Task: estimate the LC-ωPBE-D3(BJ)/SMD//B3LYP-D4 result for the aqueous cleavage of the B-O bond of BF2-OSi(OH)3 (a cluster model of borosilicate glass) by H3PO4 (3 further explicit waters, etchant at 1 mol/L, associative path) (remark: this method missed its lab check; no saddle was found, so a constrained structure stands in for it).
Answer: ΔG‡(TS1) vs. separated reactants (B–O formation + H transfer, 25 °C) 17.6 kJ/mol and Gibbs free energy of TS3 (B-O bond cleavage) relative to the separated reactants at 25 °C 43.9 kJ/mol

Task: estimate the HSE06 result for SrAs3 (strontium triarsenide) [C2/m] (structure relaxed with r2SCAN, axes chosen so that a > b > c) (remark: without dispersion, so weakly bound layers or chains may lie too far apart; its Fermi surface is small, so slight doping could change this greatly; this method found a gap on its coarse mesh, which may be false).
Answer: average Fermi velocity 3.63 ×10⁵ m/s

Task: estimate the transition-state theory on rev-vdW-DF2//r²SCAN+rVV10 result for the reaction MoCl5 → MoCl4* + Cl* at a full inhibitor layer of (dimethylamino)trimethylsilane (bound by SiMe3(NMe2) → SiC5H14N* + ½ H2; 1.8 per nm²), less one molecule per cell, on bare Pt(111) (1.67 nm² cell, gas at 10 Pa) (remark: not checked against measurements; an unconfirmed saddle; its electronic state is in doubt; with estimated vibrations).
Answer: Arrhenius activation energy referenced to the adsorbed state at 400 °C 0.25 eV, log10 of the surface reaction rate constant relative to the adsorbed state, k in s⁻¹, T = 400 °C 11.3 and log10 of the site-normalised forward rate (s⁻¹) at 400 °C, reverse step neglected 4.1

Task: estimate the r2SCAN result for an O atom (bonded to 2 In and 2 Zn; 2.77 Å from the defect) at interstitial H (charge +1; as a hydroxyl; nearest metals Zn at 2.5 Å, Zn at 2.6 Å, In at 2.7 Å, In at 2.8 Å and Ga at 2.9 Å) in amorphous In-Ga-Zn oxide (In:Ga:Zn = 1:1:2) (remark: not checked against measurements; a learned potential made the glass; includes a lasting rearrangement of the glass; without the cell's charged background, about 0.2 eV higher per unit of positive charge; with the core hole its sign may differ).
Answer: initial-state chemical shift of the O 1s binding energy from its mean in the defect-free film 0.05 eV and O 1s binding energy shift without final-state effects, relative to the same atom in the absence of the defect 0.01 eV

Task: estimate the transition-state theory on ωB97M-V//r²SCAN+rVV10 result for the reaction O-H* + HfCpCl3 → O-Hf(C5H5)Cl2* + HCl (HfCpCl3 = trichloro(cyclopentadienyl)hafnium) at a full inhibitor layer of bis(dimethylamino)dimethylsilane (bound by SiMe2(NMe2)2 + H* → SiC4H12N* + C2H7N; 1.7 per nm²), less one molecule per cell, on a-HfO2 with a surface OH coverage of 6.7 per nm² (1.19 nm² surface unit cell, gas-phase pressure of 10 Pa) (remark: not checked against measurements; from a constrained structure, not a true saddle; one patch of a glass that a learned potential made; the separated products may be too high; with estimated vibrations).
Answer: log10 of the net turnover frequency in s⁻¹ at 150 °C, neglecting competing reactions 4.1, log10 of the net turnover frequency in s⁻¹ at 250 °C, neglecting competing reactions 4.1 and log10 of the net turnover frequency in s⁻¹ at 350 °C, neglecting competing reactions 3.9

Q: What does HSE06 give for interstitial H near the interface of Al2O3 on 4H-SiC(0001) (3.7 Å into the amorphous Al2O3 from interface 1, the Si face, (0001), of 4H-SiC against Al2O3, bonded to 1 O at charge +1, bonded to 2 Al at charge -1) (remark: one site in one model; this method missed its lab check)?
A: The isotropic 1H hyperfine splitting constant of the atom bearing the most spin density, in the 0 charge state is 1349.9 MHz.

Q: What does RPBE give for Zr at the Cu(111)/β-Si3N4(0001) coincidence interface (one solute per 0.50 nm² of interface, lattice-matched at 9:1 surface cells with a 0° twist, mismatch strain of -0.3% and -0.3% taken up by Si3N4) (remark: the same calculation in r2SCAN missed its lab check; an idealized interface, with no sites tried inside the Si3N4; the conductor would break within itself first; the fracture surfaces are metastable; includes a transfer of charge that parted faces wouldn't have)?
A: The effect of solute on work of separation, per solute atom, Rice-Wang (positive = cohesion-enhancing, negative = embrittling), Si3N4-side fracture surface carrying the solute is -0.63 eV.

Task: estimate the RPBE on rescaled rev-vdW-DF2 geometries result for Pt in place of one Si atom 3.1 Å below the Ni-terminated δ-Ni2Si(100) surface (axes b < a < c) (remark: the same calculation in rev-vdW-DF2 missed its lab check on pure metals; the clean slab may be magnetic; a whole plane shifted sideways, so it may depend on the slab's size).
Answer: substitutional energy of Pt at the Si site (μ_Pt and μ_Si from the pure solids) 1.84 eV

Q: What does transition-state theory on r²SCAN+rVV10 give for the reaction RuCp2 → C10H9Ru* + H* (by C-H scission, on the surface's metal atoms; RuCp2 = bis(cyclopentadienyl)ruthenium) at a full inhibitor layer of pyridine (bound by pyridine → C5H4N* + ½ H2; 4.5 per nm²) on clean (100)-oriented TiN surface (1.78 nm² surface unit cell, gas-phase pressure of 10 Pa) (remark: not checked against measurements; from a constrained structure, not a true saddle; other bonds change too; with estimated vibrations)?
A: The log10 of the prefactor of the reaction from the adsorbed state in s⁻¹ at 250 °C is 12.8 and the log10 of the surface reaction rate constant relative to the adsorbed state, k in s⁻¹, T = 250 °C is -31.5.

Task: estimate the r2SCAN result for an interstitial O2 molecule in amorphous In-Ga-Zn oxide (In:Ga:Zn = 3:1:1) (charge -2, as a peroxide ion, with O bonded to In at 2.28 Å, In at 2.34 Å, and O bonded to In at 2.25 Å, In at 2.36 Å) (remark: a learned potential made the glass).
Answer: length of the O-O bond 1.483 Å, ω_max of the defect (harmonic, host fixed) 834 cm⁻¹ and average partial charge of that oxygen from Bader analysis -0.71 e

Q: What does HSE06 at r²SCAN's lattice give for a nearest-neighbor Al_Ga–F_i pair in hexagonal gallium mononitride (charge +1, Cs symmetry, local vibrational mode: the 3rd highest of 7, mainly a stretch of N-F) (remark: may lie within the host's longitudinal optical band)?
A: The ν_harm is 847 cm⁻¹.

Q: What does harmonic transition-state theory on optB88-vdW//rev-vdW-DF2 give for the reaction SiF* → F* + Si* on Si-terminated hexagonal MoSi2(10-11) (remark: the same calculation in rev-vdW-DF2 missed its lab check on barriers)?
A: The decadic logarithm of the forward rate coefficient in s⁻¹ at 200 °C is 2.0, the decadic logarithm of the forward rate coefficient in s⁻¹ at 300 °C is 3.8, the decadic logarithm of the forward rate coefficient in s⁻¹ at 400 °C is 5.1 and the log10 of the backward rate constant in site⁻¹ s⁻¹ at 300 °C and unit coverages is 4.5.

Q: What does DD-r²SCAN + one-dimensional multiphonon theory with HSE06 coupling give for the point defect Pt_i in 4H-carborundum [P6_3mc] (total spin moment of 0 μB in the 0 charge state and 1 μB in the -1 charge state) (remark: from an extrapolated curve; such values missed their lab check badly, and real capture can be far faster)?
A: The direct nonradiative multiphonon electron capture cross section at T = 300 K, initial charge state 0 is 3.5e-14 cm².

Task: estimate the r2SCAN result for an In atom (bonded to 5 O; 3.97 Å from the defect) at interstitial H (charge -1; as a hydroxyl; nearest metals In at 2.6 Å, In at 2.7 Å, In at 2.7 Å, In at 2.8 Å and In at 2.9 Å) in non-crystalline In2O3 (remark: not checked against measurements; a learned potential made the glass; it may ionize in a larger cell; metals trap two of the electrons, and in HSE06 such forms are almost never as stable as charge +1; without the cell's charged background, about 0.2 eV higher per unit of positive charge; with the core hole its sign may differ).
Answer: initial-state chemical shift of the In 1s binding energy from its mean in the defect-free film 0.25 eV and In 1s binding energy shift without final-state effects, relative to the same atom in the absence of the defect -0.01 eV

Task: estimate the HSE06 result for a nearest-neighbor As_Si–N_i pair in diamond cubic elemental silicon (charge +1, spin 1/2, about C1 symmetry, nucleus: Si with 4 Si at 2.36 to 2.45 Å, 5.67 Å from the atom with the most spin) (remark: this charge is never the stable one; the isotropic part lacks core polarization).
Answer: A_iso(²⁹Si) -87.8 MHz and A_dip(²⁹Si) (A∥ = A_iso + 2A_dip) -7.02 MHz

Task: estimate the HSE06 on r²SCAN geometries result for an O atom (bonded to 3 In and 1 Ga; 3.23 Å from the defect) at an O vacancy (charge +2; the missing O was bonded to 1 In and 2 Ga; nearest metals In at 2.1 Å, Ga at 2.2 Å, Ga at 2.3 Å, Ga at 2.7 Å and Ga at 3.2 Å) in amorphous In-Ga oxide (In:Ga = 1:1) (remark: such values missed their lab check; a learned potential made the glass; includes a lasting rearrangement of the glass; the sign means little, as η is near 1).
Answer: oxygen-17 quadrupolar coupling C_Q 2.13 MHz

Q: What does ωB97M-V//ωB97X-D3(BJ) give for the gas-phase dissociation BCl2(O2CH)⁻ → BCl(O2CH) + Cl⁻ (remark: not checked against measurements)?
A: The dissociation energy D_0 is 1.62 eV.

Q: What does r2SCAN give for an O atom (bonded to 4 In; 3.73 Å from the defect) at interstitial H (charge -1; as H on metal; nearest metals In at 1.8 Å, In at 1.9 Å, Ga at 2.8 Å, Ga at 3.2 Å and In at 3.5 Å) in amorphous In-Ga oxide (In:Ga = 3:1) (remark: such values missed their lab check; a learned potential made the glass; usually not the lowest form at this charge)?
A: The oxygen-17 quadrupolar coupling C_Q is 2.58 MHz and the EFG asymmetry parameter η is 0.70.

Q: What does r²SCAN+rVV10 give for H2O on clean amorphous Al2O3 (intact molecule, surface coverage 0.90 nm^-2) (remark: one small patch, and a learned potential made the glass; at best metastable, as a reacted form is lower in r2SCAN+rVV10)?
A: The net atoms-in-molecules (Bader) charge on the adsorbate is -0.01 e and the change in vacuum level on adsorption is -0.25 eV.

Q: What does transition-state theory on optB88-vdW//r²SCAN+rVV10 give for the reaction Ru(EtCp)(dmpd) → Ru(dmpd)* + EtCp* (Ru(EtCp)(dmpd) = (2,4-dimethylpentadienyl)(ethylcyclopentadienyl)ruthenium) on pristine Cu(111) (0.88 nm² surface unit cell, gas-phase pressure of 10 Pa) (remark: r2SCAN+rVV10 missed its lab check on sticking probabilities; crowded by its periodic images; the product can fall back, so it assumes a further step that takes 1 s; the saddle covers only part of the step; with estimated vibrations)?
A: The log10 of the net turnover frequency in s⁻¹ at 150 °C, neglecting competing reactions is -7.8, the log10 of the net turnover frequency in s⁻¹ at 250 °C, neglecting competing reactions is -8.9, the log10 of the net turnover frequency in s⁻¹ at 350 °C, neglecting competing reactions is -9.7 and the log10 of the net turnover frequency in s⁻¹ at 450 °C, neglecting competing reactions is -10.4.

Q: What does ωB97M-V//ωB97X-D3(BJ) give for the fragmentation of gaseous PF3⁺ to PF2⁺ and a neutral F atom (remark: not checked against measurements)?
A: The dissociation energy D_0 is 2.98 eV.

Q: What does rev-vdW-DF2 give for HCHO/Ir(111) (methylcyclopentadienyl precoverage 1.9 nm⁻²) (1.61 nm² surface supercell)?
A: The shortest adsorbate-to-substrate C–Ir bond distance is 2.13 Å, the shortest adsorbate-to-substrate O–Ir bond distance is 2.03 Å, the C-H bond length of the adsorbed species is 1.11 Å and the C-O bond length of the adsorbed species is 1.39 Å.

Q: What does B2GP-PLYP-D3(BJ)//ωB97X-D3(BJ) give for the gas-phase dissociative electron attachment e⁻ + SnMe3(CF3) → SnMe2(CF3) + CH3⁻ (remark: not checked against measurements)?
A: The Eth (thermochemical, 0 K) is 3.00 eV.

Q: What does DD-PBE0 give for the fluorine-on-oxygen substitutional defect in amorphous indium-gallium-zinc oxide (In:Ga:Zn molar ratio of 1:2:1) (on O site, pre-defect bond distances to Ga/In/In = 1.86/2.06/2.16 Å, EC − EF = 0, w.r.t. ½F2 and ½O2) (remark: a learned potential made the glass; not checked against measurements; one site in one model; may include the glass's own relaxation)?
A: The formation energy at charge +1 is -0.09 eV.

Q: What does HISS give for interstitial F in amorphous InGaZnO4 of low density (5.24 g/cm³) (at a site where it rests at charge -1 as a fluoride ion, with F bonded to Zn at 1.96 Å, Zn at 2.07 Å, Fermi level at the conduction band minimum, against ½F2) (remark: a learned potential made the glass; not checked against measurements; one site in one model)?
A: The formation energy at charge -1 is -3.89 eV.

Task: estimate the r2SCAN result for a free-standing [100] NW (diameter 0.78 nm) of TaP (tantalum monophosphide) [I4_1md] (10-atom Ta5P5 repeat unit) (remark: this method missed its lab check on elements' work functions).
Answer: work function Φ 4.20 eV

Task: estimate the r²SCAN with semicore states result for an O atom (bonded to 1 In and 2 Ga at 1.82 to 2.24 Å) in amorphous In-Ga-Zn oxide (In:Ga:Zn = 4:2:3) (defect-free, quenched sample 4) (remark: such values missed their lab check; a learned potential made the glass).
Answer: oxygen-17 quadrupolar coupling C_Q 5.17 MHz

Q: What does rev-vdW-DF2 give for a single Zn dopant replacing a host atom 2.2 Å under the Ta(110) surface (remark: this method missed its lab check on pure metals)?
A: The substitutional energy of Zn at the Ta site (μ_Zn and μ_Ta from the pure solids) is 0.68 eV and the E_segr from a like site at 4.6 Å depth to this site (negative if exothermic) is 0.31 eV.

Task: estimate the B2GP-PLYP-D3(BJ)//ωB97X-D3(BJ) result for the gas-phase dissociative electron attachment e⁻ + GaHMeCl → GaHMe + Cl⁻ (remark: not checked against measurements).
Answer: Eth (thermochemical, 0 K) 1.12 eV

Q: What does DLPNO-CCSD(T)/CBS//B3LYP-D4 plus ωB97M-V/SMD solvation give for the rupture of the Si–N linkage of Si(NHSiH3)2(OH)–NHSiH3 (a molecular model of silicon nitride) on reaction with the F⁻ ion in water (associative attack at 1 molar etchant, with 3 more water molecules included explicitly) (remark: this method missed its lab check; ωB97M-V's Si-N barriers are far below those from measured etch rates)?
A: The largest free energy barrier at 25 °C measured from the reactants or any preceding minimum is 71.2 kJ/mol and the log10 of the Eyring rate constant per bond (s⁻¹) at 25 °C and 1 M etchant is 0.3.

Task: estimate the optB88-vdW//rev-vdW-DF2 result for AlHI2* → AlI2* + H* on Al/Sc-terminated Al3Sc(111) (remark: this method puts whole depositions too far uphill).
Answer: reaction energy at infinite separation of the adsorbed species -0.14 eV

Q: What does r²SCAN+rVV10 give for one Li atom on free-standing monolayer 1T-PtSe2 with two Se vacancies, one in each face and as close as they can be (remark: not checked against measurements; may not be converged)?
A: The through-plane migration barrier across the sheet from the landing site is 0.94 eV.